At the HSE06 on r2SCAN geometries level, an O atom (bonded to 1 In and 2 Ga at 1.83 to 2.19 Å) in amorphous InGaZnO4 of low density (4.75 g/cm³) (defect-free, quenched sample 4) (remark: such values missed their lab check; a learned potential made the glass) shows a ¹⁷O quadrupole coupling constant (C_Q) of -5.54 MHz.
At the HSE level, the N-B pair (N_O–B_Si) in alpha-quartz SiO₂ [P3₂21] (charge -1, spin 1/2, about C1 symmetry, nucleus: O with 1 B at 1.47 Å and 1 Si at 1.58 Å, 2.42 Å from the atom with the most spin) shows a Np↑ − Np↓ in the atom's PAW sphere of 0.028 electrons.
According to optB88-vdW//r2SCAN+rVV10, tetrakis(dimethylamido)hafnium adsorbed on a full inhibitor layer of pyrrole (bound by pyrrole + OH* → C4H4N* + H2O; 3.3 per nm²) on amorphous HfO₂ surface with an OH density of 6.7 nm⁻² (1.19 nm² supercell) (remark: not checked against measurements; one patch of a glass that a learned potential made) has an E_ads of the molecule (negative = bound) of -1.25 eV.